DFT results

According to r²SCAN, SnGe19Si12 (No. 217) has a magnetic moment per atom of 0.00 μB per atom. At the r²SCAN level, Al34(NH)4(NH2)N31 (Cm) shows a magnetic moment per atom of 0.00 μB per atom. According to r²SCAN, Th2N2Te (P-3m1) has a magnetic moment per atom of 0.00 μB per atom. According to r²SCAN, the Y-Os-Ga compound Y3Os4Ga8 (No. 221) has a magnetic moment per atom of 0.00 μB per atom. At the r2SCAN+D4 level, SbSI (P-3m1) shows a magnetic moment per atom of 0.00 μB per atom. At the r²SCAN level, Pt2Nb11N10 (platinum niobium nitride) (No. 156) shows a magnetic moment per atom of 0.02 μB per atom. According to r²SCAN, ZrPtGe (P-62m) has a magnetic moment per atom of 0.00 μB per atom. At the r2SCAN+rVV10 level, KNbTe2 (Cm) shows a magnetic moment per atom of 0.00 μB per atom. According to r²SCAN, NaB6 (sodium boride) (No. 191) has a magnetic moment per atom of 0.00 μB per atom. At the r2SCAN+U level, Ni5Ta3O12 (nickel tantalum oxide) (No. 9) shows a magnetic moment per atom of 0.00 μB per atom. According to r²SCAN, Ac5RuS4 (actinium ruthenium sulfide) (No. 12) has a magnetic moment per atom of 0.00 μB per atom. According to r²SCAN, Ba5Zr4O12 (barium zirconium oxide) (No. 139) has a magnetic moment per atom of 0.00 μB per atom. At the r²SCAN level, Zr3Pb2C2 (zirconium lead carbide) (No. 166) shows a magnetic moment per atom of 0.00 μB per atom. According to HSE06, TaMoO4 (tantalum molybdenum oxide) (No. 13) has a magnetic moment per atom of 0.00 μB per atom. According to rev-vdW-DF2, Li2CuAs (lithium copper arsenide) (No. 194) has a magnetic moment per atom of 0.00 μB per atom. According to r2SCAN+rVV10, LiIn2AsTe2 (No. 119) has a magnetic moment per atom of 0.00 μB per atom. At the r²SCAN level, thorium ditelluride (No. 164) shows a magnetic moment per atom of 0.00 μB per atom. According to optB86b-vdW, GaSCl (No. 164) has a magnetic moment per atom of 0.00 μB per atom. At the r2SCAN+rVV10 level, RbSbO3 (Pn-3) shows a magnetic moment per atom of 0.00 μB per atom. According to r2SCAN+rVV10, Cs2ZnSnSe4 (cesium zinc tin selenide) (No. 13) has a magnetic moment per atom of 0.00 μB per atom. According to r2SCAN+rVV10, SnTe (R-3) has a magnetic moment per atom of 0.00 μB per atom. At the r2SCAN+rVV10 level, AgMn2InTe4 (I-42m) shows a magnetic moment per atom of 0.00 μB per atom. According to r²SCAN, ThRuGaH2 (thorium ruthenium gallium hydride) (No. 194) has a magnetic moment per atom of 0.00 μB per atom. At the r²SCAN level, Ti2Mo2SnC3 (titanium molybdenum tin carbide) (No. 194) shows a magnetic moment per atom of 0.00 μB per atom.